Simulation summary

crystal	symmetry	system	theory	remark	net moment [μB per atom]
Fe5CoPt4	No. 47	-	PBEsol+SOC	-	1.67
Cs2Ti2TeSe3	No. 1	-	DFT (PBEsol)	-	0.25
PtNi2Ag3O6	C2/m	-	r²SCAN+rVV10	-	0.25
MoMnIrSi	No. 216	-	TM	doubtful	0.53
RbMnP	No. 129	(100) slab, 13.4 Å slab	HSE12s	-	1.49
La2Fe3	No. 164	(10-10) slab, 3.5 Å slab	DFT (r2SCAN)	-	1.04
Mg2Ga2AlVS6Se2	No. 8	-	WC	-	0.14
Zr2VSe6	No. 12	-	r²SCAN+D3(BJ)	-	0.13
RhCo	C2/m	(001) surface, 12.9 Å film	DFT (PBEsol)	doubtful	1.10
K2NiCl5	No. 107	-	r²SCAN50	-	0.12
Fe4Pt5	No. 139	(110) slab, 22.7 Å slab	DFT (r2SCAN)	-	1.67
FeCuO3	No. 148	(0001) slab, 13.6 Å slab	r²SCAN+rVV10	not the ground state	0.60